Simulation summary

CGaMo<sub>2</sub> MAX phase in P6<sub>3</sub>/mmc, inner-shell 2p electrons of Ga atoms, reference: gallium, in space group 64 by r²SCAN → Fermi-referenced E<sub>B</sub> 1116.32 eV, XPS binding energy shift -0.08 eV, initial-state CLS -0.19 eV, screening contribution to the core-level shift 0.11 eV
tetragonal AsCu<sub>3</sub>S<sub>4</sub>, inner-shell 2p electrons of Cu atoms, reference: copper, in space group 225 by r²SCAN → Fermi-referenced E<sub>B</sub> 932.62 eV, XPS binding energy shift -0.08 eV, initial-state CLS -0.69 eV, screening contribution to the core-level shift 0.62 eV
W-Mo compound W<sub>3</sub>Mo in P4/mmm, inner-shell 4f electrons of W atoms, reference: tungsten, in space group 229 by r²SCAN → Fermi-referenced E<sub>B</sub> 31.36 eV, XPS binding energy shift -0.04 eV, initial-state CLS -0.01 eV, screening contribution to the core-level shift -0.03 eV
aluminum tantalum nitride (AlTa<sub>7</sub>N<sub>8</sub>) in Fm-3m, inner-shell 2p3/2 electrons of Al atoms by HSE06 → Fermi-referenced E<sub>B</sub> 74.10 eV
A15 Nb3Al in Pm-3n, Al 2p core level, reference: aluminium, in space group 225 by r²SCAN → Fermi-referenced E<sub>B</sub> 71.32 eV, XPS binding energy shift -1.38 eV, initial-state CLS -1.68 eV, screening contribution to the core-level shift 0.29 eV
cobalt palladium telluride (CoPd<sub>2</sub>Te<sub>2</sub>) in Ibam, inner-shell 3d electrons of Pd atoms, reference: palladium, in space group 225 by r²SCAN → Fermi-referenced E<sub>B</sub> 336.15 eV, XPS binding energy shift 1.07 eV, initial-state CLS 0.53 eV, screening contribution to the core-level shift 0.54 eV
PtGe2 in Pnnm, Ge 3d core level, reference: germanium, in space group 227 by r²SCAN → Fermi-referenced E<sub>B</sub> 28.84 eV, XPS binding energy shift -0.52 eV, initial-state CLS -0.18 eV, screening contribution to the core-level shift -0.34 eV
palladseite (Pd<sub>17</sub>Se<sub>15</sub>), inner-shell 3d electrons of Pd atoms, reference: palladium, in space group 225 by r²SCAN → Fermi-referenced E<sub>B</sub> 335.98 eV, XPS binding energy shift 0.90 eV, initial-state CLS 0.44 eV, screening contribution to the core-level shift 0.46 eV